{"compound": "GaCsS2-mC16", "system": "(001) plane strained biaxially by -2.4%", "method": "PBE", "largest Ga–ligand distance in the first coordination shell [angstrom]": 2.324, "lattice strain Δd/d0 of the (001) planes [%]": 1.348}
{"compound": "ordered Sc0.6Ga0.4N", "space_group": "C2/m, monoclinic", "system": "(001) plane strained biaxially by -1.5%", "method": "PBEsol", "largest Ga–ligand distance in the first coordination shell [angstrom]": 2.248, "lattice strain Δd/d0 of the (001) planes [%]": 1.160}